Computed values

## α-cristobalite SiO2(101) with 4.9 single silanols per nm², surface O atom (bonded to H and Si, and to Al of the adsorbate; level with the adsorbate-free surface's top heavy atom) beside intact adsorbed Al(OiPr)3, coverage 0.61 per nm²
HSE06 ΔSCF on r²SCAN+rVV10 geometries results
remark: its lab check passed, but had no case like this
core-level O 1s binding energy (from the vacuum level of the adsorbate-free surface, calibrated to one measured line): 539.85 eV
core-level O 1s binding-energy shift (relative to the substrate's own line): 1.90 eV